- V5Al [Cmmm, #65]: HSE06 compression modulus 186 GPa